Computed values

1. SnSSe (P63mc): PBE+D3(BJ) min. optical phonon freq. at Γ (imag. as negative) 27.15 cm-1
2. MgYLuGe2 (Cmmm): SevenNet-l3i5 (machine-learned potential) min. optical phonon freq. at Γ (imag. as negative) 61.49 cm-1
3. gupeiite (triiron silicide): GGA-PBE min. optical phonon freq. at Γ (imag. as negative) 256.3 cm-1
4. PdZr3Ni2Si3 (P3m1): SevenNet-0 (machine-learned potential) min. optical phonon freq. at Γ (imag. as negative) 62.12 cm-1
5. anatase (titanium dioxide), +3% equibiaxial strain in (001): PET-MAD-S 1.6 (machine-learned potential) min. optical phonon freq. at Γ (imag. as negative) -35.84 cm-1
6. MgGeO2 (P4/nmm): vdW-DF-cx min. optical phonon freq. at Γ (imag. as negative) -163.8 cm-1
7. Co2Cu (I4/mcm): PET-OMat-S (machine-learned potential) min. optical phonon freq. at Γ (imag. as negative) -43.34 cm-1
8. ordered Si0.5Ge0.5 (Ama2), -0.8% strain applied along the [100] axis: r²SCAN min. optical phonon freq. at Γ (imag. as negative) 69.46 cm-1
9. Li5TiNAs2 (P4/mmm): MACE-MPA-0 (machine-learned potential) min. optical phonon freq. at Γ (imag. as negative) -284.1 cm-1
10. zinc oxide, -0.8% equibiaxial strain in (0001): GGA-PBE min. optical phonon freq. at Γ (imag. as negative) 90.65 cm-1
11. Si3Sb4 (P63): SevenNet-0 (machine-learned potential) min. optical phonon freq. at Γ (imag. as negative) 30.43 cm-1
12. Al4B4N4As3P (P-6m2): PBE+D3(BJ) (remark: doubtful) min. optical phonon freq. at Γ (imag. as negative) 24.55 cm-1
13. CuAu-I ordered InGaAs2 (P-4m2), +1.5% biaxial strain in the (001) plane, other dimensions held: revPBE min. optical phonon freq. at Γ (imag. as negative) 62.84 cm-1
14. Zn2InAlO5 (P63/mmc), +2% biaxial (0001) strain at constant perpendicular cell length: r²SCAN min. optical phonon freq. at Γ (imag. as negative) 43.93 cm-1, average high-frequency dielectric constant 3.865, long-wavelength refractive index n∞ averaged over polarisation directions 1.966, signed birefringence (nε − nω) -0.038
15. Cd3MgS3Se (R3m): PET-OMAD-S (machine-learned potential) min. optical phonon freq. at Γ (imag. as negative) 45.72 cm-1
16. barium pernitride (I4/mmm): r²SCAN min. optical phonon freq. at Γ (imag. as negative) 220.8 cm-1
17. BN (P-6m2), +2% biaxial strain in the (0001) plane: r2SCAN+rVV10 min. optical phonon freq. at Γ (imag. as negative) 57.59 cm-1
18. Pb2WReO6 (Fm-3m): CHGNet 0.3.0 (machine-learned potential) min. optical phonon freq. at Γ (imag. as negative) -170.7 cm-1
19. Fe6Co5Ni (Cmmm): EAM (force field) min. optical phonon freq. at Γ (imag. as negative) 79.58 cm-1
20. MgSb2TiS6 (R3): GGA-PBEsol min. optical phonon freq. at Γ (imag. as negative) 64.68 cm-1
21. K2NiO2 (I4/mmm), -3.6% equibiaxial strain in (001): GGA-PBEsol min. optical phonon freq. at Γ (imag. as negative) 89.17 cm-1
22. CdSiCS (P3m1), -1% strain applied along the [0001] axis: SevenNet-0 (machine-learned potential) min. optical phonon freq. at Γ (imag. as negative) 96.01 cm-1
23. Sn3Si2GeO12 (P2): GGA-PBE min. optical phonon freq. at Γ (imag. as negative) 57.75 cm-1
24. Ag5CuSn6 (P-3m1): GGA-PBEsol min. optical phonon freq. at Γ (imag. as negative) 37.69 cm-1
25. Ir3Ni5Ge2Si6 (Pm): PET-OMat-S (machine-learned potential) min. optical phonon freq. at Γ (imag. as negative) 67.59 cm-1
26. B2 MgAu (Pm-3m), -3% equibiaxial strain in (111): GGA-PBE min. optical phonon freq. at Γ (imag. as negative) 175.1 cm-1
27. LiCuH2 (R-3m), C2/m before relaxation: MACE-MPA-0 (machine-learned potential) min. optical phonon freq. at Γ (imag. as negative) 208.7 cm-1
28. ordered Ta0.5Nb0.5P (P-6m2), at a pressure of 16 GPa: PET-OMAD-S (machine-learned potential) min. optical phonon freq. at Γ (imag. as negative) 194.6 cm-1
29. In3GaSe3S (P3m1), +3% biaxial (0001) strain at constant perpendicular cell length: PET-MAD-S 1.6+D3(BJ) (machine-learned potential) min. optical phonon freq. at Γ (imag. as negative) 17.48 cm-1
30. Ba3HfO5 (I4/mcm): DFT-LDA min. optical phonon freq. at Γ (imag. as negative) -100.8 cm-1
31. half-Heusler TiPtGe (F-43m): GGA-PBEsol min. optical phonon freq. at Γ (imag. as negative) 198.5 cm-1
32. wurtzite GaSb (P63mc), +2% biaxial strain in the (10-10) plane: DFT-LDA min. optical phonon freq. at Γ (imag. as negative) 41.48 cm-1